Calculated properties

When a Br atom (in Br2HHfO; bonded to Hf, and to Hf of the surface; one of 2 alike) of the adsorbed product of the step O-HfBr3* + H2O → O-HfBr2(OH)* + HBr (earlier: HfBr4 binds at O-H and loses Br as HBr) on hydroxylated m-HfO$_2$($\bar{1}$11) with terminal and bridging OH coverages of 2.3 and 2.3 nm⁻² (areal coverage of 0.76 per square nanometer) is calculated with r2SCAN on r2SCAN+rVV10 geometries (remark: the product may have lower forms), the Br Bader charge (ground state) is -0.68 e, the net Bader charge of the core-ionized bromine atom, core-hole charge included is 0.06 e, the ΔN$_{Bader}$ of the adsorbate (core-hole state minus ground state, overestimates charge transfer) is 0.23 and the range of initial-state Br 3d5/2 core-level shifts among like atoms (max − min) is 0.11 eV.
We ran ωB97M-V//ωB97X-D3(BJ) on formation of rearranged As(O)H⁺ from AsO$_2$H⁺ by O-atom loss in the gas phase (remark: not checked against measurements; unsure, as CCSD(T) disagrees) and found that its ΔE of dissociation at 0 K is 0.16 eV.
When the gas-phase reaction In(OMe)3 + H2S → In(OMe)2(SH) + MeOH is calculated with PBE0-D3(BJ), the absolute value of the TS imaginary frequency is 131 cm^-1, the S-H distance of the breaking bond at the TS is 1.425 Å, the In-O distance of the breaking bond at the TS is 2.056 Å, the d$_{TS}$(O-H), forming bond is 1.611 Å and the d$_{TS}$(In-S), forming bond is 2.691 Å.
When the reaction W(N(CH3)2)* + H* → W* + HN(CH3)2* on W(110) is calculated with r2SCAN+rVV10//rev-vdW-DF2 (remark: this method puts whole depositions too far uphill), the Δ$_r$E for separately adsorbed species is 0.69 eV.
When an In atom (neighbours O at 2.10, 2.12, 2.18, 2.22, 2.28 and 2.43 Å; nearest metal Zn at 3.14 Å) in amorphous In-Ga-Zn oxide (In:Ga:Zn = 10:1:1) (defect-free, quenched sample 3) is calculated with r2SCAN ΔSCF (remark: not checked against measurements; a learned potential made the glass), the In 3d BE shift vs. mean In BE of the defect-free film is 0.02 eV.
We ran scalar-relativistic ωB97M-V on a two-atom system of uncharged Ag and Cd in free space (lowest-lying state found, measured from the free-atom dissociation limit) (remark: not checked against measurements) and found that its pair interaction energy at an interatomic distance of 0.8 Å is 624.3 eV, its pair interaction energy at an interatomic distance of 0.9 Å is 391.9 eV, its pair interaction energy at an interatomic distance of 1 Å is 254.2 eV, its pair interaction energy at an interatomic distance of 1.1 Å is 166.5 eV, its pair interaction energy at an interatomic distance of 1.2 Å is 110.8 eV and its pair interaction energy at an interatomic distance of 1.3 Å is 73.55 eV.
We ran r2SCAN + T-matrix and Boltzmann transport on the oxygen interstitial in aluminium antimonide (AlSb) (charge state -2, free-carrier scattering neglected, defect concentration 1 × 10²⁰ cm⁻³) (remark: this method missed its lab check on dopants that give free carriers; the defect's scattering is probably a little low) and found that its κ$_L$ reduction at 300 K is 71 % and its excess thermal resistivity at 300 K is 39 m K/kW.
When As-substituted 4H-SiC (P63mc, dopant concentration 3.8×10²⁰ cm⁻³, 0.781% of Si positions) (periodic array of neutral dopants, site beside 4 C (quasi-cubic), at the undoped r2SCAN lattice, site symmetry 3m) is calculated with DFT (r2SCAN) (remark: the same calculation in HSE06 missed its lab check; another form is close in energy, and other methods may prefer it), the spin-orbit correction to the optical effective mass m*$_{opt}$ in a rigid-band model of the pristine host at equal electron density is 0.0 %.